Simulation summary

r2SCAN meta-GGA predicts that a (100)-oriented surface of orthorhombic In2AlP2As (space group Imm2) (4.2 Å film) has a valence band maximum below the vacuum level of 5.75 eV. DFT-LDA predicts that a (11-20)-oriented surface of trigonal ordered Cd0.5Hg0.5Te (space group P3m1) (9.1 Å film) has a valence band maximum below the vacuum level of 5.36 eV.